Computed values

With r²SCAN, we obtain for the BeH$_2$(110) surface (space group I$\bar{4}$2d) (film 8.3 angstroms in thickness) an EA of 3.31 eV. Calculations on CoZrMg (space group Cmcm) with r²SCAN yield a density of states within about 0.2 eV of the Fermi energy of 0.621 states/eV per atom. Calculations on the AgS$_2$(001) surface (space group Pa$\bar{3}$) (film 12.2 angstroms in thickness) with r²SCAN yield a workfunction of 5.32 eV. Calculations on ordered Cd$_{0.75}$Hg$_{0.25}$O (space group Pmmm) with MACE-MPA-0 (machine-learned potential) (remark: doubtful: it includes the strain energy of another functional's geometry) yield a ΔH$_{mix}$ relative to HgO (Pnma) and CdO (Pnma) of 46.32 meV atom⁻¹. With HSE06, we obtain for substitutional zirconium on the titanium site (ZrTi) in In$_5$Ti$_2$ (space group P4/mbm) (12.5% Zr doping) a density of states within about 0.4 eV of the Fermi energy of 0.490 states/eV per atom. Calculations on ScLu$_3$C$_3$ (space group Cc) with PET-OMat-S (machine-learned potential) yield a G$_{VRH}$ of 37.26 GPa, a Hill-averaged Young's modulus of 99.36 GPa, an ω$_{max}$(Γ) of the simulation cell of 567.5 1/cm, a ΔH$_{mix}$ relative to Sc$_4$C$_3$ (I$\bar{4}$3d) and Lu$_4$C$_3$ (I$\bar{4}$3d) of 7.873 meV atom⁻¹, a Voigt-Reuss-Hill Poisson ratio ν$_{VRH}$ of 0.334 and a polycrystalline P-wave velocity of 4.008 km s⁻¹. Calculations on Bi$_2$AgCu$_3$O$_6$ (space group P2$_1$/c) with r²SCAN yield a ΔE$_f$ of -0.79 eV per atom. Calculations on substitutional tungsten on the titanium site (WTi) (7-fold site) in NiPdTi$_2$Si$_4$ (space group Pm) (1 out of 8) with r²SCAN yield a lattice constant a of 4.980 angstrom, a b of 3.829 angstrom, a lattice constant c of 5.715 angstrom, an average of the 7 shortest interatomic distances from the doping site of 2.638 angstrom and a per-atom volume change ΔV/V$_0$ of -0.140 %.